First-principles data

Calculations on Ga₄SnSb₂Se [I4̄2m, tetragonal] with MACE-MPA-0 (machine-learned potential) yield a shear modulus (Hill average) of 20.08 GPa, a Young's modulus (Hill average) of 52.49 GPa, an elastic constant C11 of 63.11 GPa, an elastic constant C12 of 37.72 GPa, an elastic constant C13 of 35.91 GPa and an elastic constant C33 of 62.34 GPa.

With PET-OMat-S (machine-learned potential), we obtain for NiIn₄ [Im3̄m, cubic] a shear modulus (Hill average) of 17.86 GPa, a Young's modulus (Hill average) of 48.31 GPa, an elastic constant C11 of 98.66 GPa, an elastic constant C12 of 32.63 GPa, an elastic constant C44 of 11.53 GPa and a Poisson's ratio (Hill average) of 0.353.

Calculations on PbPtO₄ [P2/m, monoclinic] with SevenNet-l3i5 (machine-learned potential) yield a shear modulus (Hill average) of 52.38 GPa, a Young's modulus (Hill average) of 130.1 GPa, a Poisson's ratio (Hill average) of 0.242, a longitudinal speed of sound in a polycrystal of 3.974 km/s, a transverse speed of sound in a polycrystal of 2.318 km/s and an elastic Debye temperature of 323.6 K.

Calculations on Mn₁₂Si₅ [R32, rhombohedral] with PET-OMat-S (machine-learned potential) yield a shear modulus (Hill average) of 70.66 GPa, a Young's modulus (Hill average) of 184.9 GPa, an elastic constant C11 of 291.2 GPa, an elastic constant C12 of 133.9 GPa, an elastic constant C13 of 115.1 GPa and an elastic constant C33 of 185.8 GPa.

Calculations on MgHgCdS₃ [P3m1, trigonal] with PET-OMAD-S+D3(BJ) (machine-learned potential) yield a shear modulus (Hill average) of 14.39 GPa, a Young's modulus (Hill average) of 40.10 GPa, an elastic constant C11 of 87.93 GPa, an elastic constant C12 of 54.04 GPa, an elastic constant C13 of 47.71 GPa and an elastic constant C33 of 91.64 GPa.

Calculations on Co₂Sn₃Pb [Fmm2, orthorhombic] with PET-OMat-S (machine-learned potential) yield a shear modulus (Hill average) of 44.71 GPa, a Young's modulus (Hill average) of 114.2 GPa, a Poisson's ratio (Hill average) of 0.277, a longitudinal speed of sound in a polycrystal of 3.846 km/s, a transverse speed of sound in a polycrystal of 2.137 km/s and an elastic Debye temperature of 264.4 K.

Calculations on LiBSe₂ [I4̄2d, tetragonal] with SevenNet-l3i5 (machine-learned potential) yield a shear modulus (Hill average) of 22.50 GPa, a Young's modulus (Hill average) of 57.59 GPa, an elastic constant C11 of 83.06 GPa, an elastic constant C12 of 27.87 GPa, an elastic constant C13 of 33.02 GPa and an elastic constant C33 of 49.02 GPa.

Calculations on FePdTi₂ [P4/mmm, tetragonal] with MACE-MPA-0 (machine-learned potential) yield a shear modulus (Hill average) of 42.64 GPa, a Young's modulus (Hill average) of 117.4 GPa, a Poisson's ratio (Hill average) of 0.377, a longitudinal speed of sound in a polycrystal of 5.396 km/s, a transverse speed of sound in a polycrystal of 2.397 km/s and an elastic Debye temperature of 330.8 K.

With MACE-MPA-0 (machine-learned potential), we obtain for KCd₂Hg₂As₃ [R3̄m, rhombohedral] a shear modulus (Hill average) of 11.74 GPa, a Young's modulus (Hill average) of 30.29 GPa, an elastic constant C11 of 57.81 GPa, an elastic constant C12 of 26.36 GPa, an elastic constant C13 of 12.50 GPa and an elastic constant C33 of 24.79 GPa.

Calculations on Sr3Li2Fe2O5Se2 [I4/mmm] with PET-OMat-S (machine-learned potential) yield a shear modulus (Hill average) of 43.26 GPa, a Young's modulus (Hill average) of 108.7 GPa, an elastic constant C11 of 140.3 GPa, an elastic constant C12 of 80.64 GPa, an elastic constant C13 of 42.54 GPa and an elastic constant C33 of 89.81 GPa.

With N12, we obtain for Y3CuO6 [P-1] a shear modulus (Hill average) of 68.13 GPa, a Young's modulus (Hill average) of 177.7 GPa, a Poisson's ratio (Hill average) of 0.304, a longitudinal speed of sound in a polycrystal of 6.561 km/s and a transverse speed of sound in a polycrystal of 3.483 km/s.

Calculations on Pt7In3 [C2/m] with SevenNet-0 (machine-learned potential) yield a shear modulus (Hill average) of 30.93 GPa, a Young's modulus (Hill average) of 87.78 GPa, a Poisson's ratio (Hill average) of 0.419, a longitudinal speed of sound in a polycrystal of 3.645 km/s, a transverse speed of sound in a polycrystal of 1.362 km/s and an elastic Debye temperature of 178.9 K.